{"compound": "orthorhombic ordered Mg₀.₅Zn₀.₅SnO₂", "space_group": "Cmmm", "method": "DFT (PBE)", "average DOS within approximately ±0.4 eV of the Fermi level [states/eV per atom]": 0.149}
{"compound": "monoclinic ordered Hf₀.₅Ti₀.₅Si₁.₅Ge₀.₅", "space_group": "Cm", "system": "V_Ge× defect (next to 4 Hf, 2 Si and 2 Ti), cell size N_atoms = 24", "method": "BLYP", "average DOS within approximately ±0.4 eV of the Fermi level [states/eV per atom]": 0.314}
{"compound": "Pt2Pd2GeSi", "space_group": "Pmmm", "system": "neutral Pt vacancy, 24-atom cell", "method": "r2SCAN meta-GGA", "average DOS within approximately ±0.4 eV of the Fermi level [states/eV per atom]": 0.327}
{"compound": "C15 CaIr₂", "system": "Pt_Ir defect, substitution level 1/16", "method": "DFT (PBEsol)", "average DOS within approximately ±0.4 eV of the Fermi level [states/eV per atom]": 0.836}
{"compound": "cubic MnTe₂", "space_group": "Pa3̄", "method": "revTPSS", "average DOS within approximately ±0.4 eV of the Fermi level [states/eV per atom]": 0.618, "electron spin polarization in an energy window around E_F [%]": -12.00, "maximum spin magnetic moment on a single atom [Bohr magnetons]": 3.450, "lab value": "ordered moment = 5 μB (pyrite, for Mn)"}
{"compound": "RuCuAl4", "space_group": "I422", "system": "neutral Ru-on-Cu antisite, 24-atom cell", "method": "DFT (PBE)", "average DOS within approximately ±0.4 eV of the Fermi level [states/eV per atom]": 0.489}
{"compound": "TiMoS4", "space_group": "P-6m2", "system": "Al substituting for Ti, 1 in 4", "method": "GFN1-xTB (tight binding)", "remark": "doubtful: it relaxed to a cell whose proportions differ from the given one's by over 8%", "average DOS within approximately ±0.4 eV of the Fermi level [states/eV per atom]": 0.406}
{"compound": "hexagonal TaMoS₂Se₂", "space_group": "P6̄m2", "system": "I_Se defect, substitution level 1/8", "method": "DFT-LDA", "average DOS within approximately ±0.4 eV of the Fermi level [states/eV per atom]": 0.303}
{"compound": "tetragonal NbWC", "space_group": "P4/nmm", "system": "Zr_Nb defect, substitution level 1/8", "method": "r2SCAN meta-GGA", "average DOS within approximately ±0.4 eV of the Fermi level [states/eV per atom]": 0.428}
{"compound": "trigonal Ir₂ZnSi₂", "space_group": "P3̄m1", "method": "DFT (PBE)", "average DOS within approximately ±0.4 eV of the Fermi level [states/eV per atom]": 0.306}
{"compound": "trigonal Si₃CSn₂", "space_group": "P3m1", "system": "In_Si defect (next to 1 Si and 3 Sn), substitution level 1/12", "method": "LAK", "average DOS within approximately ±0.4 eV of the Fermi level [states/eV per atom]": 0.162}
{"compound": "trigonal TiCoSi", "space_group": "P31m", "method": "WC", "average DOS within approximately ±0.4 eV of the Fermi level [states/eV per atom]": 0.735}
{"compound": "delta-MoN", "space_group": "P63mc", "system": "O substituting for N (site 2 of 2), 4.17% O", "method": "r2SCAN meta-GGA", "remark": "doubtful: the cell isn't fully relaxed", "average DOS within approximately ±0.4 eV of the Fermi level [states/eV per atom]": 0.347}
{"compound": "hexagonal Rb₃Bi", "space_group": "P6₃/mmc", "system": "V_Bi× defect, cell size N_atoms = 24", "method": "PBE+D3(BJ)", "average DOS within approximately ±0.4 eV of the Fermi level [states/eV per atom]": 0.289}
{"compound": "monoclinic AgAlTe₂", "space_group": "Pm", "method": "DFT (PBE)", "average DOS within approximately ±0.4 eV of the Fermi level [states/eV per atom]": 0.453}
{"compound": "IrCuAl2", "space_group": "P4/mmm", "method": "DFT (PBEsol)", "average DOS within approximately ±0.4 eV of the Fermi level [states/eV per atom]": 0.274}
{"compound": "rhombohedral PtTe", "space_group": "R3̄m", "method": "DFT-LDA", "average DOS within approximately ±0.4 eV of the Fermi level [states/eV per atom]": 0.481}
{"compound": "cubic NiO", "space_group": "Fm3̄m", "system": "V_O× defect, cell size N_atoms = 32", "method": "DFT-LDA", "remark": "doubtful", "average DOS within approximately ±0.4 eV of the Fermi level [states/eV per atom]": 1.158}
{"compound": "SbTaS2Se2", "space_group": "P-6m2", "system": "neutral S-on-Se antisite, 24-atom cell", "method": "rev-vdW-DF2", "average DOS within approximately ±0.4 eV of the Fermi level [states/eV per atom]": 0.536}
{"compound": "orthorhombic V₂TaMoSi₄", "space_group": "Pmm2", "system": "Zr_V defect (next to 6 Si, 4 Ta and 2 V), dopant: Zr, 25%", "method": "r2SCAN+D3(BJ)-ATM", "average DOS within approximately ±0.4 eV of the Fermi level [states/eV per atom]": 0.526}
{"compound": "PbSi3", "space_group": "R3m", "method": "DFT (PBEsol)", "average DOS within approximately ±0.4 eV of the Fermi level [states/eV per atom]": 0.149}
{"compound": "InAlPBi", "space_group": "Pmm2", "method": "DFT (PBE)", "average DOS within approximately ±0.4 eV of the Fermi level [states/eV per atom]": 0.081}
{"compound": "rhombohedral Pt₃CuAl₄", "space_group": "R3", "system": "Ag_Cu defect, substitution level 1/4", "method": "r2SCAN meta-GGA", "remark": "doubtful", "average DOS within approximately ±0.4 eV of the Fermi level [states/eV per atom]": 0.210}
{"compound": "rhombohedral Ti₂CN", "space_group": "R3̄m", "system": "O_C defect, substitution level 1/7", "method": "vdW-DF-cx", "average DOS within approximately ±0.4 eV of the Fermi level [states/eV per atom]": 0.321}